Computed values

r2SCAN+rVV10 run on C9H7Br2NO2 [Cc] finished: N 2p electron count per atom (filled states) = 3.5, centre of gravity of the occupied N 2p states with respect to the top of the valence band = -3.93 eV, Br 4p electron count per atom (filled states) = 5.0, centre of gravity of the occupied Br 4p states with respect to the top of the valence band = -2.75 eV